Compound & Space group & System & Theory & Remark & Result & measured \\
\hline
tetragonal HfGeO4 & I-4m2, tetragonal & - & HSEsol & - & calculated band gap 4.46 eV & - \\
trigonal Au5Pd3Sn8 & P-3m1, trigonal & - & PET-OMat-S (machine-learned potential) & without LO-TO splitting & highest zone-center phonon 178 cm⁻¹ & - \\
orthorhombic SnSi5Ge6 & Pmm2, orthorhombic & -0.5% uniaxial strain along [100] & DFT-PBEsol & - & volume 22.2 Å³ per atom & - \\
hexagonal CoPd & P-6m2, hexagonal & +2.4% uniaxial strain along [11-20] & RPBE & - & density of states within about 0.2 eV of the Fermi level 1.006 states/eV per atom; mean Fermi velocity 3.336 10⁵ m/s; spin polarisation near the Fermi level -73.37 %; largest spin moment on one atom 1.969 μB & unstrained CoPd (phase not stated): ordered moment = 1.97 μB (for Co, neutron diffraction) \\